compound, case, functional, remark, result
bare AlN(10-10), "ordered monolayer of the thiol C6HF5S (R-SH → RS* + H*, R = pentafluorophenyl, H* on a surface anion)", r2SCAN+rVV10 on rev-vdW-DF2 geometries, this kind of calculation missed its lab check, "optimal packing density among 2.59, 3.24 and 4.32 (lowest energy per molecule) 3.24 molecules/nm²"
bare (110)-oriented tantalum surface, "ordered monolayer of the amine C8H19N (R-NH2 → RNH2*, R = octyl)", BEEF-vdW on rev-vdW-DF2 geometries, this kind of calculation missed its lab check, "optimal packing density among 3.72, 4.35 and 5.21 (lowest energy per molecule) 4.35 molecules/nm²"
bare (111)-oriented nickel surface, "ordered monolayer of the thiol C6H6S (R-SH → RS* + ½ H2, R = phenyl)", BEEF-vdW on rev-vdW-DF2 geometries, "this kind of calculation missed its lab check; at one density or more, a ring has leant over, and binds through its carbons", "optimal packing density among 3.21, 3.85 and 4.81 (lowest energy per molecule) 4.81 molecules/nm²"
unmodified TiN (100) surface, "ordered monolayer of the thiol C6HF5S (R-SH → RS* + ½ H2, R = pentafluorophenyl)", rev-vdW-DF2, this kind of calculation missed its lab check, "optimal packing density among 2.8, 3.2 and 3.74 (lowest energy per molecule) 2.80 molecules/nm²"
bare Au(111), "ordered monolayer of the carboxylic acid C13H23F3O2 (R-COOH → RCOO* + ½ H2, R = 12,12,12-trifluorododecyl)", optB88-vdW on rev-vdW-DF2 geometries, this kind of calculation missed its lab check; without the herringbone reconstruction, "optimal packing density among 3.43, 3.92 and 4.58 (lowest energy per molecule) 4.58 molecules/nm²"
bare (111)-oriented aluminum surface, "ordered monolayer of the thiol C6H6S (R-SH → RS* + ½ H2, R = phenyl)", optB88-vdW on rev-vdW-DF2 geometries, this kind of calculation missed its lab check, "optimal packing density among 3.63, 4.15 and 4.84 (lowest energy per molecule) 3.63 molecules/nm²"
bare (110)-oriented tungsten surface, "ordered monolayer of the phosphonic acid C6H7O3P (R-PO(OH)2 → RPO3H* + ½ H2, R = phenyl)", rev-vdW-DF2, "this kind of calculation missed its lab check; at one density or more, a ring has leant over, and binds through its carbons; at one density or more, a proton has passed between the heads, so the equation gives their average form", "optimal packing density among 3.54, 4.04 and 4.72 (lowest energy per molecule) 4.04 molecules/nm²"
pristine (010) surface of β-Ga2O3, "ordered monolayer of the phosphonic acid C18H39O3P (R-PO(OH)2 → RPO3H* + H*, R = octadecyl, H* on a surface anion)", r2SCAN+rVV10 on rev-vdW-DF2 geometries, "this kind of calculation missed its lab check; at one density or more, protons moved, so the layer isn't quite the equation's product; at one density or more, includes a rearrangement of the surface", "optimal packing density among 1.46, 2.91 and 4.37 (lowest energy per molecule) 1.46 molecules/nm²"
unmodified NiAl (110) surface, "ordered monolayer of the thiol C6H5F9S (R-SH → RS* + ½ H2, R = 1H,1H,2H,2H-perfluorohexyl)", rev-vdW-DF2, this kind of calculation missed its lab check, "optimal packing density among 2.47, 2.89 and 3.46 (lowest energy per molecule) 3.46 molecules/nm²"
unmodified GaN (10-10) surface, "ordered monolayer of the phosphonic acid C6H6F9O3P (R-PO(OH)2 → RPO3H* + H*, R = 1H,1H,2H,2H-perfluorohexyl, H* on a surface anion)", optB88-vdW on rev-vdW-DF2 geometries, "this kind of calculation missed its lab check; at one density or more, protons moved, so the layer isn't quite the equation's product", "optimal packing density among 2.03, 2.43 and 3.04 (lowest energy per molecule) 2.03 molecules/nm²"
pristine (110) surface of rutile TiO2, "ordered monolayer of the sulfonic acid C6H6O3S (R-SO3H → RSO3* + H*, R = phenyl, H* on a surface anion)", r2SCAN+rVV10 on rev-vdW-DF2 geometries, "this kind of calculation missed its lab check; sensitive to the slab's thickness; at one density or more, not every molecule is bonded to the surface; at one density or more, protons moved, so the layer isn't quite the equation's product", "optimal packing density among 2.61, 3.49 and 5.23 (lowest energy per molecule) 2.61 molecules/nm²"
bare β-Mo2N(001), "ordered monolayer of the amine C18H39N (R-NH2 → RNH2*, R = octadecyl)", optB88-vdW on rev-vdW-DF2 geometries, this kind of calculation missed its lab check; r2SCAN+rVV10's magnetism here may be an artefact, grafting density σ with the lower energy per molecule (tested at 3.69 and 5.54) 3.69 molecules/nm²
bare (111)-oriented iridium surface, "ordered monolayer of the phosphonic acid C12H11O3P (R-PO(OH)2 → RPO3H* + ½ H2, R = biphenyl-4-yl)", rev-vdW-DF2, this kind of calculation missed its lab check, "optimal packing density among 3.93, 4.49 and 5.24 (lowest energy per molecule) 3.93 molecules/nm²"
bare Rh(111), "ordered monolayer of the phosphonic acid C12H24F3O3P (R-PO(OH)2 → RPO3H* + ½ H2, R = 12,12,12-trifluorododecyl)", optB88-vdW on rev-vdW-DF2 geometries, this kind of calculation missed its lab check, "optimal packing density among 3.22, 4.02 and 4.6 (lowest energy per molecule) 4.02 molecules/nm²"
bare Pt(111), "ordered monolayer of the sulfonic acid C18H38O3S (R-SO3H → RSO3* + ½ H2, R = octadecyl)", optB88-vdW on rev-vdW-DF2 geometries, "this kind of calculation missed its lab check; at one density or more, includes a rearrangement of the surface", "optimal packing density among 3.75, 4.28 and 5 (lowest energy per molecule) 4.28 molecules/nm²"